{"formula": "one H2 molecule on free-standing graphene with a ten-atom hole (two fused rings) whose 8 rim atoms each carry one H", "case": "at the transition state for passing through", "xc": "r2SCAN+rVV10", "widening of the opening (mean in-plane move of the nearest atoms away from the guest) [Å]": 0.05, "largest displacement of an atom of the sheet [Å]": 0.67, "deformation energy of the sheet [eV]": 0.04, "net spin moment [μB]": 0.00}